Simulation summary

Compound	Case	Functional	Remark	Result
2×1 reconstruction of the clean Si(001) surface	reaction AsH2C(CH3)3(g) → AsHC(CH3)3* + H* (dissociative adsorption) at neighbouring atoms of two dimers in one row (bare Si and bare Si), periodic surface cell, 2.36 nm²	transition-state theory on HSE06-D3(BJ)//r2SCAN+rVV10	r2SCAN+rVV10 missed its lab check on barriers; the path was followed in a higher electronic state	lg(k/s⁻¹), adsorbed state → TS, at 400 °C 10.4; lg(k/s⁻¹), adsorbed state → TS, at 600 °C 11.0; lg(k/s⁻¹), adsorbed state → TS, at 800 °C 11.3; lg(k/s⁻¹), adsorbed state → TS, at 1000 °C 11.6
α-cristobalite SiO₂(101) with single silanols (one OH per surface Si) at 4.9 per nm²	reaction O-Hf(OMe)3* + H2S → O-Hf(OMe)2(SH)* + MeOH (co-reactant's ligand exchange; following O-H* + Hf(OMe)4 → O-Hf(OMe)3* + MeOH; the grafted Hf is bonded to one O and one OH of the surface), periodic surface cell, 1.63 nm²	transition-state theory on rev-vdW-DF2//r2SCAN+rVV10	r2SCAN+rVV10 missed its lab check on barriers; the products lie above the transition state	lg(k/s⁻¹), adsorbed state → TS, at 300 °C 10.4; lg(k/s⁻¹), adsorbed state → TS, at 400 °C 10.5
Si(001)-(2×1), bare except at the reaction site	reaction SiH2Cl* → SiH2* + Cl* (decomposition of an adsorbed fragment; the group's Cl moves to a surface Si atom that is three or more bonds from its site, and its Si atom bonds to a surface Si atom that is two bonds from its site) at the two atoms of one dimer (Ge-SiH2Cl and Ge-Cl), periodic surface cell, 2.36 nm²	transition-state theory on HSE06-D3(BJ)//r2SCAN+rVV10	r2SCAN+rVV10 missed its lab check on barriers; a state with two lone dangling bonds may have a lower, spin-polarized form	log10 of k in 1/s for the activated step at a temperature of 400 °C 7.2; log10 of k in 1/s for the activated step at a temperature of 600 °C 8.3; log10 of k in 1/s for the activated step at a temperature of 800 °C 8.9; log10 of k in 1/s for the activated step at a temperature of 1000 °C 9.4